| compound | symmetry | theory | E_f [eV per atom] | expt. |
|---|---|---|---|---|
| rhombohedral Ba3LaInP4 | R3m, #160 | r²SCAN | -1.07 | - |
| tetragonal Sc2Nb2N | P4/nmm, #129 | r²SCAN | -0.79 | - |
| InSnI3 | R3c | r2SCAN+rVV10 | -0.47 | - |
| monoclinic RuPtSb6 | C2/m, #12 | r2SCAN+rVV10 | -0.34 | - |
| triclinic ReTe2 | P-1, #2 | vdW-DF-cx | -0.06 | - |
| monoclinic Pd3SnO8 | P2_1/c, #14 | r²SCAN | -0.79 | - |
| monoclinic Tl4CaO3 | C2/m, #12 | r²SCAN | -1.24 | - |
| V5P9 | Cm | r²SCAN | -0.68 | - |
| orthorhombic La2OTe4 | Amm2, #38 | vdW-DF3-opt2 | -1.69 | - |
| monoclinic Rb4Zn9Sb14 | C2/c, #15 | HSE | -0.23 | - |
| tetragonal Ba5Nb2O9 | I4/mmm, #139 | r²SCAN | -2.98 | - |
| AgBiSe2 | Fd-3m | r2SCAN+rVV10 | -0.33 | AgBiSe2 (P-3m1): formation enthalpy -94.1 kJ/mol (298 K, EMF) |
| orthorhombic NdMgSb2 | Pbcm, #57 | optB86b-vdW | -0.76 | - |
| triclinic Sn8Ge | P1, #1 | r²SCAN | 0.07 | - |
| trigonal Ge3Te2Cl6 | P-3, #147 | GGA-PBEsol | -0.64 | - |
| HfBeBC | P-3m1 | r²SCAN | -0.70 | - |